Crystal & Symmetry & Case & Method & Remark & Result \\
\hline
gaseous Rh(C2H4)(CO)⁺ & - & singlet, cation of: carbonyl(ethylene)rhodium & ωB97M-V//ωB97X-D3(BJ) & a ground state's spin is unsure & electronic energy of the triplet relative to the singlet 0.06 eV \\
Al & Fm-3m & Ru migration by the vacancy mechanism, path: the lowest for long-range travel, on Al's site, paired with a vacancy of Al & RPBE & - & migration barrier 1.71 eV \\
gas-phase reaction Ga(NEtMe)3 + HF → GaF(NEtMe)2 + HNEtMe & - & - & transition-state theory on r²SCAN-D4//PBE0-D3(BJ) & not checked against measurements; the reactants first form a complex; the barrier from the reactants' complex may be much higher; at the collision or kT/h limit & log10 of the rate per molecule in s⁻¹ under 100 Pa of the co-reactant (200 °C) 6.9; log10 of the rate per molecule in s⁻¹ under 100 Pa of the co-reactant (300 °C) 6.9 \\
electron-attachment-induced cleavage of vapor-phase WF$_2$Cl$_4$ into neutral WF$_2$Cl$_3$ and the atomic chlorine anion & - & - & r²SCAN-D4//ωB97X-D3(BJ) & not checked against measurements & thermochemical threshold energy at 0 K -0.81 eV \\
bare Mo(110) & - & reaction Ta(NMe2)5 → TaC8H24N4* + C2H6N* (Ta(NMe2)5 = pentakis(dimethylamido)tantalum), 1.12 nm² cell & r²SCAN+rVV10 & this method missed its lab check on barriers; the adsorbed molecule has a nearly broken bond; the saddle may be that of another motion & activation barrier (from the adsorbed state) 1.32 eV \\
the reaction NiCl2(g) → Ni(s) + Cl2(g) & - & - & optB88-vdW//rev-vdW-DF2 & this method missed its lab check, putting depositions too far uphill & electronic reaction energy 0.40 eV; reaction free energy with each gas at 1 bar (200 °C) 0.59 eV; reaction free energy with each gas at 1 bar (300 °C) 0.63 eV; reaction free energy with each gas at 1 bar (400 °C) 0.67 eV \\
metathesis reaction TaI$_5$ + AlH$_3$ → TaHI$_4$ + AlH$_2$I in the gas phase & - & - & transition-state theory with Eckart tunneling on ωB97M-V//ωB97X-D3(BJ) & not checked against measurements; in ωB97M-V at 300 °C it's limited by collisions, so only an upper bound; overstated, as the saddle lies below the reactants & log10 of the rate constant in cm³ molecule⁻¹ s⁻¹ (100 °C, high-pressure limit) -9.4; log10 of the rate constant in cm³ molecule⁻¹ s⁻¹ (200 °C, high-pressure limit) -9.3; log10 of the rate constant in cm³ molecule⁻¹ s⁻¹ (300 °C, high-pressure limit) -9.3; log10 of the rate constant in cm³ molecule⁻¹ s⁻¹ (400 °C, high-pressure limit) -9.3 \\
peracetic acid (PAA) oxidation of the Si–Si bond of the Si model cluster SiH$_2$(OH)–Si(SiH$_3$)$_3$ in aqueous solution & - & 3 further explicit waters, etchant at 1 mol/L, multistep oxidation & PBE0-D3(BJ)/SMD//B3LYP-D4 & this method missed its lab check & Gibbs energy barrier at 25 °C (largest rise from the reactants or any minimum reached first) 67.7 kJ/mol; log10 of the Eyring rate per bond in s⁻¹ (25 °C, 1 mol/L of etchant) 0.9 \\
argutite (germanium dioxide) & - & substitutional Zr on the Ge site, in its lowest form at each charge & DFT-HSE06 & not checked against measurements & change in formation energy at a hydrostatic volume change of -1.5% (charge 0) 252 meV; change in formation energy at a hydrostatic volume change of +1.5% (charge 0) -238 meV; change in formation energy at -2% biaxial strain in the (001) plane (charge 0) 371 meV; change in formation energy at +2% biaxial strain in the (001) plane (charge 0) -276 meV; change in formation energy at -1% strain under uniaxial stress along [100] (charge 0) 44 meV; change in formation energy at +1% strain under uniaxial stress along [100] (charge 0) -45 meV \\
free-standing InSe monolayer with C at the Se site & - & - & rev-vdW-DF2 & such values missed their lab check & transition level above valence band (+1/0) -0.10 eV; transition level below conduction band (+1/0) 1.56 eV; transition level relative to the vacuum level (+1/0) -6.26 eV; transition level above valence band (0/-1) 1.35 eV; transition level below conduction band (0/-1) 0.11 eV; transition level relative to the vacuum level (0/-1) -4.81 eV \\
substitutional P at a top-layer Al site of the Al-terminated RuAl(100) surface & - & - & rev-vdW-DF2 & - & height of P above the clean surface's top atoms -0.11 Å; displacement of P from the lattice site 0.11 Å; distance from P to the nearest Ru 2.35 Å; distance from P to the nearest Al 2.75 Å; Bader charge of P -0.27 e; largest displacement of a host atom 0.07 Å \\
C$_6$H$_6$ adsorbed on the Ru (10$\bar{1}$1) facet & - & - & rev-vdW-DF2 & - & zero-point energy change on adsorption -0.09 eV; net Bader charge on the adsorbate -0.53 e; work function change on adsorption (one adsorbate per 0.93 nm²) -0.97 eV; highest harmonic wavenumber of the adsorbate 3066 cm-1 \\
gas-phase dissociation SiHMeCl2 → SiHCl2 + CH3 & - & - & CCSD(T)//ωB97X-D3(BJ) & not checked against measurements & bond dissociation energy at 0 K 3.96 eV \\
amorphous SiO2 & - & one HF molecule, at one cell's bottleneck, in a ring of 8 Si and 8 O atoms, centred 2.17 Å from the nearest atom of the undisturbed glass, closest contact H to O 1.58 Å & transition-state theory on r²SCAN+rVV10 & not checked against measurements; a learned potential made the glass; uncertain by an order of magnitude or more; a real film may be far more permeable & log10 of the permeability in mol/(m s Pa) (that cell's, dilute gas, 200 °C) -15.0; log10 of the permeability in mol/(m s Pa) (that cell's, dilute gas, 400 °C) -15.0; log10 of the permeability in mol/(m s Pa) (that cell's, dilute gas, 900 °C) -14.8 \\
periodic (100) heterostructure of rutile-structured TiO$_2$ and HfO$_2$ & - & 1 and 1 cation planes in turn, stress-free, space group Cmm2 & HSE06 on r²SCAN+rVV10 geometries & not checked against measurements & computed band gap 4.2 eV \\
silicon & - & substitutional B adjacent to the Si self-interstitial, charge 0, spin 1/2, about Cs symmetry, nucleus: Si with 4 Si at 2.35 to 2.36 Å, 5.61 Å from the atom with the most spin, mean of 2 alike & PBEsol on HSE06 geometries & this charge is never the stable one; the isotropic part lacks core polarization & isotropic ²⁹Si hyperfine coupling a -23.8 MHz; axial ²⁹Si hyperfine coupling b (A∥ = a + 2b) -2.07 MHz \\